Calculated properties

Calculations on the reaction O-H* + SiH3Cl → O-SiH3* + HCl (first ligand exchange) on hydroxylated monoclinic HfO2(-111), with 2.3 terminal OH and 2.3 bridging OH per nm² (1.31 nm² cell) with r²SCAN+rVV10 (remark: not checked against measurements) yield an E_ads before reaction (negative = bound) of -1.47 eV and a reaction energy from separated reactants to separated products at the most favorable site found of -0.44 eV.
Calculations on an ordered monolayer of the thiol C8H18S (R-SH → RS* + ½ H2, R = octyl) on bare Pd(111) with BEEF-vdW on rev-vdW-DF2 geometries (remark: not checked against measurements; r2SCAN+rVV10's magnetism here may be an artefact; a small difference, which magnifies errors) yield a differential reaction energy per molecule from 3.81 to 4.36 molecules/nm² (negative = favorable) of -0.8 eV and a differential reaction energy per molecule from 4.36 to 5.09 molecules/nm² (negative = favorable) of -0.2 eV.
With rev-vdW-DF2, we obtain for the band of the O-H stretch of weakly hydrogen-bonded OH bonded to Si (one mode per cell) at the reacting site before the step O-H* + SiMe3(NMe2) → O-SiMe3* + HNMe2 on α-quartz SiO₂(10-10) covered with vicinal silanols at a density of 7.6 nm⁻² (lateral cell size 1.3 nm²) an average length of the bonds undergoing the stretching vibration of 0.984 angstrom.
Calculations on Ge on Si's site next to interstitial N in diamond cubic Si [Fd-3m] (net spin 1 μB at charge 0 and 0 μB at charge -1, in a metastable form at charge 0) with HSE06 (remark: such values missed their lab check) yield a free-to-bound emission linewidth at 0 K (electron capture in charge state 0) of 0.10 eV and a full width at half maximum of the emission band at 0 K for hole capture at charge -1 of 0.07 eV.
With DD-PBE0 on HSE06 geometries, we obtain for the Ga_Al–Vac_Al center in alpha-aluminium oxide (charge -2, spin 1/2, about C1 symmetry, nucleus: O with 3 Al at 1.86 to 2.00 Å, with the most spin) an isotropic part of the ¹⁷O hyperfine tensor of -59.2 MHz, an axial component of the ¹⁷O hyperfine tensor, (A∥ − A_iso)/2 of -129 MHz, a ¹⁷O quadrupole coupling constant of -13.8 MHz and a net unpaired spin inside the atomic Voronoi polyhedron of 0.835 electrons.
With ωB97M-V/SMD//B3LYP-D4, we obtain for the aqueous cleavage of the Ge-Ge bond of Ge(GeH3)(OH)2-GeH3 (a cluster model of germanium) by OH⁻ (1 further explicit water, etchant at 1 mol/L, associative path) (remark: this method missed its lab check; with so few waters the separated reactants lie too high, so the etchant seems too reactive) a relative free energy of the product complex (PC) at 25 °C, with the sum of the isolated reactants set to zero of -13.7 kJ mol⁻¹.
With r2SCAN, we obtain for an O atom (bonded to 2 Ga and 1 Zn; 3.31 Å from the defect) at an O vacancy holding one H (charge +1; as H on metal; the missing O was bonded to 3 Ga; nearest metals Ga at 1.8 Å, Ga at 1.8 Å, Ga at 2.0 Å, Zn at 2.9 Å and Ga at 3.0 Å) in amorphous Ga-Zn mixed oxide with a molar Ga-to-Zn ratio of 5:1 (remark: such values missed their lab check; a learned potential made the glass) a ¹⁷O QCC (C_Q) of 4.48 MHz and a η (EFG) of 0.47.
Calculations on the reaction Sn* + 4 F* + 4 Zn(C2H5)2(g) → Sn vacancy + Sn(C2H5)4(g) + 4 ZnF(C2H5)(g) at a top Sn atom (originally bonded to 6 F) on SnF4(001) (1.65 nm² cell) with RPBE//r²SCAN+rVV10 (remark: r2SCAN+rVV10 missed its lab check on which materials etch) yield an energy change of the overall reaction per etched atom of -0.10 eV.
Calculations on C_O-H complex near the a-HfO₂/a-InGa₃Zn₂O₈ interface (1.9 Å from interface 1 on the amorphous InGa₃Zn₂O₈ side) with HSE06 (remark: one site in one model; the passivant doesn't stay bonded at the defect) yield a net spin magnetic moment in charge state +7 of 0.00 μB.
Calculations on the 13 O atoms (those within 4 Å of the defect) at interstitial H (charge -1; as H on metal; nearest metals Zn at 1.7 Å, Zn at 1.8 Å, In at 2.9 Å, Zn at 3.0 Å and Zn at 3.2 Å) in amorphous In-Zn mixed oxide with a molar In-to-Zn ratio of 1:2 with r2SCAN (remark: not checked against measurements; a learned potential made the glass; usually not the lowest form at this charge; without the cell's charged background, about 0.2 eV higher per unit of positive charge) yield an initial-state contribution to the mean oxygen 1s binding-energy shift from the same atoms in the absence of the defect of -0.17 eV.
Calculations on O vacancy with added F near the amorphous La₂O₃/amorphous SiO₂ interface (3.1 Å from interface 1 on the amorphous La₂O₃ side) with HSE06 (remark: one site in one model) yield a net spin magnetic moment in charge state +1 of 0.00 μB, a nearest-neighbour distance of the F atom (F–La), q = +1 of 2.338 angstrom and an intrinsic atomic orbital charge, F atom, q = +1 of -0.50 e.
Calculations on the ligand redistribution MoH(O)₂Cl(g) + BH₃(g) → MoH₂(O)₂(g) + BH₂Cl(g) with PW6B95-D3(BJ)//ωB97X-D3(BJ) (remark: not checked against measurements) yield a heat of reaction ΔH at 298 K of 51.1 kJ mol⁻¹.